rhombohedral La2Co7 was studied in r²SCAN, where its heat of formation equals 0.1 eV per atom. Within r²SCAN, cerium vanadate (CeVO4) [#12] is found to have a heat of formation of -3.1 eV per atom. Within r²SCAN+rVV10, ScB3S6 [#188] is found to have a volumetric mass density of 2.00 g/cm3, an energy above the convex hull of competing phases of 62 meV/atom and an energy of cohesion of 5.01 eV per atom. Within r²SCAN+U, the (100) surface of SrYCuFeO5 [P4mm] is found to have a surface energy of 1.3 J m⁻². Within HSE06, Be2Sc3O2N3 [#36] is found to have a calculated band gap of 1.5 eV. Within HSE06, Rb3CdO2(NO3) [#15] is found to have a calculated band gap of 2.6 eV. LiBa4GaSb4 [#50] was studied in r²SCAN+rVV10, where its volumetric mass density equals 5.13 g/cm3, its energy above the convex hull of competing phases equals 4 meV/atom and its energy of cohesion equals 3.59 eV per atom. Within r²SCAN, InRhTiO5 [#160] is found to have a volume of 12 Å3/atom.